Simulation summary

baddeleyite-type hafnium dioxide, N interstitial defect paired with a Sn dopant on a Hf site (N(i)–Sn(Hf)), charge +2, spin 1/2, about C1 symmetry, nucleus: O with 1 N at 1.34 Å and 2 Hf at 2.19 to 2.26 Å, 1.34 Å from the atom with the most spin
functional: r2SCAN on HSE06 geometries
remark: in a test radical the isotropic part was over 25% off the all-electron value
isotropic ¹⁷O hyperfine coupling a: -26.5 MHz
axial ¹⁷O hyperfine coupling b (A∥ = a + 2b): -27.9 MHz

alpha-aluminium oxide, Hg dopant on an Al site (Hg(Al)), charge +2, spin 1/2, about C1 symmetry, nucleus: O with 3 Al at 1.92 to 2.10 Å and 1 Hg at 2.05 Å, 2.69 Å from the atom with the most spin
functional: DD-PBE0 on HSE06 geometries
isotropic ¹⁷O hyperfine coupling a: -7.65 MHz
axial ¹⁷O hyperfine coupling b (A∥ = a + 2b): -9.07 MHz
quadrupole coupling eQVzz/h of ¹⁷O: -9.62 MHz
net spin on the atom (in its Voronoi cell): 0.045 electrons

HfZrO4 (hafnium zirconate) in Pc, La dopant on a Zr site paired with an Al dopant on a Zr site (La(Zr)–Al(Zr)), polar orthorhombic phase, Hf and Zr in alternate (001) planes, charge -1, spin 1/2, about C1 symmetry, nucleus: O with 2 Zr at 2.06 to 2.15 Å and 1 Hf at 2.13 Å, 2.65 Å from the atom with the most spin
functional: hybrid DFT (HSE06)
remark: this charge is never the stable one
isotropic ¹⁷O hyperfine coupling a: -5.68 MHz
axial ¹⁷O hyperfine coupling b (A∥ = a + 2b): -5.35 MHz
quadrupole coupling eQVzz/h of ¹⁷O: 1.69 MHz
field-gradient asymmetry η: 0.56
net spin on the atom (in its Voronoi cell): 0.030 electrons
net s spin on the atom (in its PAW sphere): 0.001 electrons

alpha-quartz germanium oxide in P3121, F dopant on an O site paired with a F dopant on an O site (F(O)–F(O)), charge +1, spin 1/2, about C1 symmetry, nucleus: O with 3 Ge at 1.82 to 2.08 Å, 2.08 Å from the atom with the most spin
functional: r2SCAN on HSE06 geometries
remark: this charge is never the stable one; in a test radical the isotropic part was over 25% off the all-electron value
isotropic ¹⁷O hyperfine coupling a: -120 MHz
axial ¹⁷O hyperfine coupling b (A∥ = a + 2b): -13.1 MHz

rutile SnO2 in P42/mnm, Mn on Sn's site, charge +1, spin 2, about C2v symmetry, nucleus: O with 1 Mn at 1.85 Å and 2 Sn at 2.11 Å, 1.85 Å from the atom with the most spin
functional: r2SCAN on HSE06 geometries
remark: in a test radical the isotropic part was over 25% off the all-electron value
isotropic ¹⁷O hyperfine coupling a: -0.33 MHz
axial ¹⁷O hyperfine coupling b (A∥ = a + 2b): 3.06 MHz

monoclinic zirconium oxide, Bi dopant on a Zr site (Bi(Zr)), charge 0, spin 1/2, about C1 symmetry, nucleus: O with 3 Zr at 2.16 to 2.24 Å and 1 Bi at 2.27 Å, 2.27 Å from the atom with the most spin
functional: r2SCAN on HSE06 geometries
remark: this charge is never the stable one; in a test radical the isotropic part was over 25% off the all-electron value
isotropic ¹⁷O hyperfine coupling a: -58.7 MHz
axial ¹⁷O hyperfine coupling b (A∥ = a + 2b): -22.1 MHz

C-type yttrium(III) oxide, Si dopant on an Y site (Si(Y)), charge +2, spin 1/2, on the Y site with 6 O at a mean 2.28 Å, about C1 symmetry, nucleus: O with 3 Y at 2.23 to 2.34 Å, with the most spin
functional: DD-PBE0 on HSE06 geometries
isotropic ¹⁷O hyperfine coupling a: -44.5 MHz
axial ¹⁷O hyperfine coupling b (A∥ = a + 2b): -124 MHz
quadrupole coupling eQVzz/h of ¹⁷O: -14.8 MHz
net spin on the atom (in its Voronoi cell): 0.840 electrons

MgO (magnesia) in Fm-3m, Mg vacancy paired with a F dopant on an O site (V(Mg)–F(O)), charge +1, spin 1, about Cs symmetry, nucleus: O with 6 Mg at 2.06 to 2.14 Å, 2.94 Å from the atom with the most spin, mean of 3 alike
functional: PBEsol on HSE06 geometries
remark: HSE06, which gave the structure, may spread the hole too far
isotropic ¹⁷O hyperfine coupling a: -0.55 MHz
axial ¹⁷O hyperfine coupling b (A∥ = a + 2b): -3.06 MHz
quadrupole coupling eQVzz/h of ¹⁷O: -0.69 MHz
net spin on the atom (in its Voronoi cell): 0.041 electrons

wurtzite zinc(II) oxide, N dopant on an O site paired with an Ag dopant on a Zn site (N(O)–Ag(Zn)), charge -1, spin 1/2, about C3v symmetry, nucleus: O with 4 Zn at 1.95 to 1.99 Å, 3.29 Å from the atom with the most spin, mean of 6 alike
functional: PBEsol on HSE06 geometries
isotropic ¹⁷O hyperfine coupling a: 1.75 MHz
axial ¹⁷O hyperfine coupling b (A∥ = a + 2b): -0.22 MHz
quadrupole coupling eQVzz/h of ¹⁷O: -0.35 MHz
net spin on the atom (in its Voronoi cell): -0.001 electrons

antiferrodistortive strontium titanium oxide, Hg dopant on a Ti site (Hg(Ti)), charge -1, spin 1/2, about C1 symmetry, nucleus: O with 1 Ti at 1.78 Å, 1 Hg at 2.24 Å and 3 Sr at 2.47 to 2.99 Å, 2.24 Å from the atom with the most spin
functional: DD-PBE0 on HSE06 geometries
remark: this charge is never the stable one; some of the distortion may be the host's own
isotropic ¹⁷O hyperfine coupling a: 8.59 MHz
axial ¹⁷O hyperfine coupling b (A∥ = a + 2b): 0.42 MHz
quadrupole coupling eQVzz/h of ¹⁷O: -1.44 MHz
net spin on the atom (in its Voronoi cell): -0.007 electrons

low quartz (silicon dioxide), F interstitial defect paired with a S dopant on an O site (F(i)–S(O)), charge 0, spin 1/2, about C1 symmetry, nucleus: O with 2 Si at 1.60 to 1.61 Å, 2.65 Å from the atom with the most spin
functional: r2SCAN on HSE06 geometries
remark: in a test radical the isotropic part was over 25% off the all-electron value
isotropic ¹⁷O hyperfine coupling a: -54.7 MHz
axial ¹⁷O hyperfine coupling b (A∥ = a + 2b): -10.7 MHz

anatase TiO2 in I41/amd, Mg on Ti's site next to N on O's site, charge 0, spin 1/2, about Cs symmetry, nucleus: O with 3 Ti at 1.91 to 1.99 Å, 2.69 Å from the atom with the most spin, mean of 2 alike
functional: r2SCAN on HSE06 geometries
remark: in a test radical the isotropic part was over 25% off the all-electron value
isotropic ¹⁷O hyperfine coupling a: -5.86 MHz
axial ¹⁷O hyperfine coupling b (A∥ = a + 2b): -3.07 MHz

h-BN in P63/mmc, Al on B's site next to O on N's site, at the measured lattice, charge 0, spin 1/2, about Cs symmetry, nucleus: O with 2 B at 1.43 Å and 1 Al at 1.88 Å, part of the defect, 3.26 Å from the atom with the most spin
functional: PBEsol on HSE06 geometries
isotropic ¹⁷O hyperfine coupling a: -56.5 MHz
axial ¹⁷O hyperfine coupling b (A∥ = a + 2b): -6.06 MHz
quadrupole coupling eQVzz/h of ¹⁷O: -4.99 MHz
net spin on the atom (in its Voronoi cell): 0.053 electrons

hexagonal La2O3 in P-3m1, N on O's site next to Si on La's site, charge +1, spin 1/2, on the O site with 6 La at a mean 2.73 Å, about Cs symmetry, nucleus: O with 1 Si at 1.65 Å and 3 La at 2.67 to 2.82 Å, 3.15 Å from the atom with the most spin, mean of 2 alike
functional: r2SCAN on HSE06 geometries
remark: this charge is never the stable one; in a test radical the isotropic part was over 25% off the all-electron value
isotropic ¹⁷O hyperfine coupling a: -5.68 MHz
axial ¹⁷O hyperfine coupling b (A∥ = a + 2b): -2.95 MHz

zinc-blende GaP in F-43m, O on P's site next to a vacancy of Ga, charge -1, spin 1/2, about C1 symmetry, nucleus: O with 3 Ga at 1.99 Å, part of the defect, 4.23 Å from the atom with the most spin
functional: PBEsol on HSE06 geometries
isotropic ¹⁷O hyperfine coupling a: 0.05 MHz
axial ¹⁷O hyperfine coupling b (A∥ = a + 2b): -0.32 MHz
quadrupole coupling eQVzz/h of ¹⁷O: 7.24 MHz
net spin on the atom (in its Voronoi cell): 0.003 electrons